First-principles data

Mg6Au2Pd (space group P-3m1, #164) by HSE -> N(E) within ~0.2 eV of EF 0.261 states/eV per atom
CaSe2 (space group C2/m, #12) by HSE03 -> computed VBM–CBM gap 0.73 eV
MnRuBi4 (space group P2/m, #10) by GGA-PBEsol (remark: not the ground state) -> average nearest-neighbor distance at the 4-coordinate Bi site 2.818 Å
Sr2LaSbO6 (space group C2/m, #12) by DD-RSH-CAM+SOC -> computed VBM–CBM gap 6.96 eV